Calculated properties

Formula & Symmetry & Case & Method & Remark & Result \\
\hline
cubic boron nitride & - & Ir atom occupying a B lattice site ($\mathrm{Ir_{B}}$), under the most favourable growth conditions for the dopant, Δμ_Ir = 0 eV and Δμ_B = -1.6 eV relative to the elemental phases & r²SCAN with HSE06 band edges & not converged with the cell's size; not checked against measurements & energy of formation for net charge +1 with the electron chemical potential at the VBM 8.58 eV; energy of formation for net charge 0 with the electron chemical potential at the VBM 11.56 eV; energy of formation for net charge -1 with the electron chemical potential at the VBM 15.44 eV; energy of formation for net charge -2 with the electron chemical potential at the VBM 21.09 eV; defect formation energy at mid-gap 11.47 eV \\
adsorbed CH$_{2}$CHCCH on Si–Ti-terminated C54-TiSi$_{2}$(131) (lattice constants ordered a < b < c) & - & - & rev-vdW-DF2 & this method missed its lab check on binding energies & harmonic free energy of adsorption at 10 Pa and 200 °C -2.10 eV; harmonic free energy of adsorption at 10 Pa and 300 °C -1.80 eV; harmonic free energy of adsorption at 10 Pa and 400 °C -1.50 eV \\
transition state in the aqueous oxidation of the Si-H bond of SiH2(GeH3)-H (a cluster model of SiGe) by H2SO5 & - & 3 further explicit waters, etchant at 1 mol/L, its parts already together, one-step oxidation; at this point: Si-O forms, H-O forms, Si-H breaks, O-O breaks and 2 H transfers & ωB97M-V/SMD//B3LYP-D4 & probably too high, as this functional overestimates saddles with a long O-O bond & WBI of the Si–H bond to the leaving group 0.62; intrinsic atomic orbital (IAO) charge on the Si center 0.48 e; intrinsic atomic orbital (IAO) charge of the departing hydrogen -0.01 e; Wiberg bond order of the Si–O bond being formed 0.11 \\
ordered AlSb$_{0.5}$As$_{0.5}$ & P$\bar{4}$m2 & P at an interstitial site ($\mathrm{P_{i}}$), ordered alloy & DD-RSH-CAM & a lower state may be missing; this method missed its lab check on levels & zero-phonon line for hole capture in charge state -1 0.77 eV; reorganisation energy λ for hole capture by a centre of charge -1 0.28 eV; ⟨ħω⟩ (h⁺ capture, initial q = -1) 23 meV; Huang–Rhys factor S (lower bound, hole capture, q = -1) 11.9; classical activation barrier to radiationless hole capture at a centre of charge -1 0.21 eV; PL peak position for radiative hole capture by the -1 charge state 0.49 eV \\
hydroxylated bixbyite Y$_{2}$O$_{3}$(111) with 3.1 bridging OH/nm² & - & reaction O-H* + Si2Cl6 → O-Si(SiCl3)Cl2* + HCl (first ligand exchange; SiCl3 = trichlorosilyl), surface cell area 1.94 nm² & RPBE//r²SCAN+rVV10 & not checked against measurements; other bonds change too & energy change on going from the separated reactants to the separated products -0.33 eV; reaction energy to the adsorbed product state, referenced to the separated reactants, before desorption -0.28 eV; energy cost of desorbing the gaseous product from the surface -0.04 eV \\
Ir & Fm-3m & randomly placed Hf atoms on Ir sites, 2.9 per 100 lattice sites, atoms at rest, averaged over directions & PBEsol + Kubo-Greenwood & spin-orbit coupling, which is left out, would probably raise it & residual (zero-temperature) resistivity 9.1 μΩ·cm; ρ$_{res}$/c (c = defect concentration) 3.2 μΩ cm per % of sites \\
SiHCl$_{3}$/α-cristobalite SiO$_{2}$(101) with 4.9 F nm⁻² & - & molecularly adsorbed at 0.61 per nm² & ωB97M-V//r²SCAN+rVV10 & not checked against measurements & adsorption energy E$_{ads}$ (negative = exothermic) -0.38 eV \\
AlN (aluminum nitride) & F$\bar{4}$3m & N-site Bi at the (111) ISF, charge state 0 & r²SCAN (VASP) & not checked against measurements & segregation energy at the site closest to the fault plane (negative = bound) 0.350 eV; segregation energy at the lowest-energy site near the fault (negative = bound) -0.169 eV; change in the fault energy per 1% of sites (of the N sites, estimated for a dilute random solution) -1.1 mJ/m² \\
substitutional Co on Sc sites at the Al$_{3}$Sc(111)/O-terminated α-quartz SiO$_{2}$(0001) coincidence interface & - & areal solute density 1/0.87 nm⁻², commensurate 3:4 surface cells, θ = 30°, ε(SiO$_{2}$) = 1.7%, 1.7% & DFT-PBEsol & not checked against measurements; an idealized interface, with no sites tried inside the SiO2; the partner has distorted; a lower structure may exist; the solute relaxes over 1 Å off that site & E$_{seg}$,min (from a substitutional site in bulk Al$_{3}$Sc, negative if bound) -1.27 eV \\
Rh(CH$_{2}$CHCH$_{2}$)$_{3}$ adsorbed on the Rh(100) surface & - & - & rev-vdW-DF2 & this method missed its lab check on binding energies; a bond is so stretched that an adsorbate may be little more than its pieces & harmonic free energy of adsorption at 10 Pa and 200 °C -2.96 eV; harmonic free energy of adsorption at 10 Pa and 300 °C -2.67 eV; harmonic free energy of adsorption at 10 Pa and 400 °C -2.39 eV \\
AlSc & Pm$\bar{3}$m & Sb impurity, element-rich limits at μ$_{i}$ = μ$_{i}$(pure element) or where a vacancy formation energy reaches zero, other compounds neglected & optB86b-vdW on r²SCAN geometries & the same calculation in r2SCAN missed its lab check; may not be converged with the cell's size; this route is in doubt & Q (V_Sc mechanism, equilibrium, Sc-rich, from the most stable site) 4.23 eV; equilibrium activation energy Q for diffusion via Sc vacancies in the Al-rich limit, measured from its lowest-energy site 1.37 eV \\
magnesium aluminate spinel & - & S atom occupying an O lattice site ($\mathrm{S_{O}}$) & DFT-r2SCAN & - & net atomic charge of S from Bader analysis, defect charge state +4 0.95 e; net atomic charge of S from Bader analysis, defect charge state +2 -0.46 e; net atomic charge of S from Bader analysis, defect charge state +1 -1.08 e; net atomic charge of S from Bader analysis, defect charge state 0 -1.65 e \\
reaction MoH2Cp2* → MoH2(Cp)* + (Cp)* on Mo(110) & - & - & RPBE//rev-vdW-DF2 & it probably has a faster way to split & transition-state energy relative to the gas-phase reactant -2.17 eV \\
pristine Pt(111) & - & ordered monolayer of the sulfonic acid C8H18O3S (R-SO3H → RSO3* + ½ H2, R = octyl), molecules packed at 4.28 per nm², 2 to a cell & rev-vdW-DF2 & this kind of calculation missed its lab check; includes a rearrangement of the surface & monolayer thickness (top atom of the uncoated surface to top atom of the molecules, excluding H) 10.9 angstrom \\
interstitial H near the interface of Al2O3 on Si(001) & - & 0.8 Å into the amorphous Al2O3 from interface 2, the lower (001) face of Si against Al2O3, bonded to 1 O at charge +1, bonded to 1 Si at charge -1 & DFT-HSE06 & one site in one model; its depth differs with its charge; this method missed its lab check & E(+1/-1) − E$_{V}$, with E$_{V}$ of Si 0.23 eV; separation of the Si conduction-band bottom from the +1/-1 charge-state transition level, E$_{CBM}$ − ε 0.90 eV; +1/-1 CTL referenced to the VBM of amorphous Al$_{2}$O$_{3}$ 3.60 eV; E$_{CBM}$(a-Al$_{2}$O$_{3}$) − ε(+1/-1) 1.84 eV \\
CH$_{3}$CHC* dissociating to CH$_{2}$CHC* + H* on Al/Cu-terminated θ-CuAl$_{2}$(101) & - & - & harmonic transition-state theory on rev-vdW-DF2 & this method missed its lab check on barriers & log10 k$_{f}$(200 °C) in s⁻¹ -0.5; log10 k$_{f}$(300 °C) in s⁻¹ 1.8; log10 k$_{f}$(400 °C) in s⁻¹ 3.4; log10 of the reverse rate constant in s⁻¹ at 300 °C, per site at unit coverages 3.9 \\
polar orthorhombic Pca21 phase of ZrO$_{2}$ codoped with nitrogen on 3.12% and hydrogen on 3.12% of the anion sites & - & unstressed, Zr$_{32}$O$_{60}$N$_{2}$H$_{2}$ simulation cell, uniform polarization switching through a tetragonal intermediate structure & DFT-r2SCAN & the same calculation in r2SCAN+rVV10 missed its lab check; real films switch at far lower fields & homogeneous-switching coercive field from the path's steepest slope, forward 9.4 MV/cm; ideal coercive field from the steepest point of the switching energy profile, backward 9.4 MV/cm \\
bare Ru(0001) surface & - & band of the C-C stretch of CH3 bonded to C (the highest in wavenumber of 3 such; 2 modes per cell) at the reacting site after the step Cu(acac)2 → Cu(acac)* + acac*, 1.0 nm² supercell & r²SCAN+rVV10 & the product may have lower forms & avg. bond length (stretching bonds) 1.504 angstrom; Cartesian interatomic force constant along the bond 17.9 eV/Å²; contribution of the assigned motion to the band 36 % \\
bare tetragonal SrTiO3(001), SrO-ended & - & ordered monolayer of the thiol C8H18S (R-SH → RS* + H*, R = octyl, H* on a surface anion), 4.95 molecules per nm², 3 per cell & r²SCAN+rVV10 on rev-vdW-DF2 geometries & not checked against measurements; protons moved, so the layer isn't quite the equation's product & grafting energy per molecule from the vapour onto the ungrafted surface (favourable when negative) -1.85 eV \\
initially pristine α-MoO$_{3}$(010) after substitution of 2 Cl for each of 1.5 O atoms per nm² & - & surface unit cell of 1.29 nm² & HSE06//r²SCAN+rVV10 & a rebuilt layer, which a real surface needn't reach; the slab may be too thin & vacuum level offset between the modified and unmodified surfaces (modified minus unmodified), referenced to the bulk-like region of the slab -0.43 eV \\
bare Co(0001) & - & ordered monolayer of the carboxylic acid C12H22O2 (R-COOH → RCOO* + ½ H2, R = undec-10-enyl), 5.44 molecules per nm², 2 per cell & optB88-vdW on rev-vdW-DF2 geometries & not checked against measurements & grafting energy per molecule from the vapour onto the ungrafted surface (favourable when negative) -2.28 eV \\
ordered In$_{0.25}$Al$_{0.75}$As & P$\bar{4}$3m & Ti at an interstitial site ($\mathrm{Ti_{i}}$), ordered alloy & r²SCAN with HSE06 band edges & a lower state may be missing; a further charge may be stable & lowest thermodynamically stable charge state 0.00 e \\
monoclinic gallium oxide & - & Li–Si defect pair ($\mathrm{Li_{Ga}}$–$\mathrm{Si_{Ga}}$), charge 0, spin 1/2, on the Ga site with 4 O at a mean 1.84 Å and the Ga site with 4 O at a mean 1.84 Å, about C1 symmetry, nucleus: Ga with 4 O at 1.83 to 1.86 Å, 3.3 Å from the atom with the most spin & r²SCAN on HSE06 geometries & - & C$_{Q}$(⁶⁹Ga) 16.1 MHz; ∫(ρ↑ − ρ↓) dV over the atom's Voronoi cell -0.002 electrons \\
gas-phase reaction Mo(NH$_{2}$)Cl$_{4}$ + NH$_{3}$ → Mo(NH$_{2}$)$_{2}$Cl$_{3}$ + HCl & - & - & transition-state theory with Eckart tunneling on ωB97M-V//ωB97X-D3(BJ) & this method missed its lab check on rates & common logarithm of the high-pressure limiting rate coefficient in cm³ molecule⁻¹ s⁻¹ at 100 °C -17.8; common logarithm of the high-pressure limiting rate coefficient in cm³ molecule⁻¹ s⁻¹ at 200 °C -16.9; common logarithm of the high-pressure limiting rate coefficient in cm³ molecule⁻¹ s⁻¹ at 300 °C -16.3; common logarithm of the high-pressure limiting rate coefficient in cm³ molecule⁻¹ s⁻¹ at 400 °C -15.9 \\
beta-silicon nitride & - & Hf–vacancy defect pair ($\mathrm{Hf_{Si}}$–$\mathrm{V_{N}}$), charge 0, spin 1/2, on the N site with 3 Si at a mean 1.73 Å, about Cs symmetry, nucleus: Si with 3 N at 1.75 Å, 2.76 Å from the atom with the most spin & DFT-HSE06 & the isotropic part lacks core polarization & ²⁹Si Fermi contact term -351 MHz; axial spin-dipolar term b of the ²⁹Si A-tensor (A∥ = a$_{iso}$ + 2b) -23.4 MHz \\
SiH$_{4}$ adsorbate on CoSi$_{2}$(111) (Si termination) precovered with diisopropyl-diazabutadiene at 0.7 nm⁻² & - & 1.49 nm² cell, iPr-dad: 1,4-diisopropyl-1,4-diazabutadiene & rev-vdW-DF2 & - & longest intra-adsorbate Si-H bond length 1.50 angstrom \\
non-crystalline In-Zn oxide of metal composition In:Zn = 1:1 & - & O atom (bonded to 3 In and 1 Zn; 3.22 Å from the defect) at an O vacancy with one H 2.3 Å away (charge -1; as H on metal; the missing O was bonded to 1 In and 3 Zn; the metals nearest to the vacant site are In at 1.5 Å, Zn at 1.7 Å, Zn at 1.9 Å, Zn at 2.4 Å and Zn at 3.4 Å) & HSE06 on r²SCAN geometries & such values missed their lab check; a learned potential made the glass; it may ionize in a larger cell; metals trap two of the electrons, and in HSE06 such forms are almost never as stable as charge +1 & NQCC C_Q for ¹⁷O 2.98 MHz \\
C dangling bond (backed by three C, a C on a Si site of the top layer) with As in place of the C near the interface of SiO2 on the polar faces of 4H-SiC (model 4) & - & 1.1 Å deep in 4H-SiC, interface 1, Si-face (0001) 4H-SiC/SiO$_{2}$ & DFT-HSE06 & one site in one model; not checked against measurements & passivation reaction energy (negative if exothermic) exchanging atoms with grey As and graphite (Fermi level at mid-gap of 4H-SiC) -2.45 eV \\
substitutional indium on an titanium site in a-Ti$_{38}$B$_{25}$N$_{37}$ & - & sample mean, one value per site & RPBE on r²SCAN geometries & not checked against measurements; a learned potential made the glass & E$_{sub}$ (vs. bulk In and bulk Ti) 4.33 eV \\
interstitial hydrogen close to the interface of amorphous Al$_{2}$O$_{3}$ with the (001) face of In$_{2}$O$_{3}$ in the bixbyite structure & - & depth 2.6 Å in bixbyite In$_{2}$O$_{3}$ (from interface 2), 1 O neighbours at q = +1, 1 In neighbours at q = -1 & HISS & one site in one model; a metastable level in HSE06; the same calculation in HSE06 missed its lab check & 0/-1 ionization level above the VBM of bixbyite In$_{2}$O$_{3}$ 2.66 eV \\
one Cl atom on free-standing graphene with a divacancy whose 4 rim atoms are replaced by N and O in turn & - & - & transition-state theory on r²SCAN+rVV10 & not checked against measurements; bonds of the sheet break open; the atom probably desorbs more easily than it passes; rough, by a factor of ten or more; no tunnelling & common logarithm of the rate per second of passage over the barrier through the sheet, from where it lands, at 25 °C -35.1; log10 of the pre-exponential factor in s⁻¹ for permeation through the sheet starting where the guest lands, 25 °C 12.1; common logarithm of the rate per second of passage over the barrier through the sheet, from where it lands, at 400 °C -8.7; log10 of the pre-exponential factor in s⁻¹ for permeation through the sheet starting where the guest lands, 400 °C 12.2 \\
zinc-blende SiGe & F-43m & Au on Si's site, an ordered alloy, net spin 2 μB at charge +1 and 1 μB at charge 0 & HISS & the spin is unsure; such values missed their lab check & vertical emission energy for radiative electron capture at charge state +1 1.01 eV; vertical optical ionization energy, electron to the conduction band, initial charge state 0 1.22 eV; vertical PL energy, valence band hole captured by the defect at q = 0 0.13 eV; vertical photoionization energy for hole emission from charge state +1 0.34 eV \\